Calculated properties

With RPBE//rev-vdW-DF2, we obtain for the reaction CHCHCHCHC* → CCHCHCHC* + H* on Si-terminated hexagonal MoSi2(10-11) a reaction barrier measured from the adsorbed reactant of 1.86 eV. With rev-vdW-DF2, we obtain for the reaction 3 Ir(Me-amd)(CO)2(g) + 10 SiH3Cl(g) → Ir3Si5(s) + 3 CH3CHNCH3(g) + 5 SiCl2(g) + 3 HCN(g) + 6 CO(g) + 33/2 H2(g) (Me-amd: N,N'-dimethylacetamidinate) (remark: this method missed its lab check, putting depositions too far uphill) a reaction energy (electronic) of 10.01 eV, a thermodynamic driving force as ΔG of reaction at 200 °C, each gas at 1 bar of -4.16 eV, a thermodynamic driving force as ΔG of reaction at 300 °C, each gas at 1 bar of -6.73 eV and a thermodynamic driving force as ΔG of reaction at 400 °C, each gas at 1 bar of -9.31 eV.